| crystal | case | functional | remark | result |
|---|---|---|---|---|
| uncovered Ir(111) surface | reaction NH2* → NH* + H* (ligand's decomposition on a metal; following NH3 → NH2* + H), 1.02 nm² cell | rev-vdW-DF2//r2SCAN+rVV10 | not checked against measurements | reaction energy ΔE -0.02 eV |
| SiCl2CH3* dissociation to SiClCH3* and Cl* on C54-phase TiSi2(131) with mixed Si/Ti termination (indexed with a < b < c) | - | optB88-vdW//rev-vdW-DF2 | not checked against measurements | reaction energy for separately adsorbed reactants and products -0.41 eV |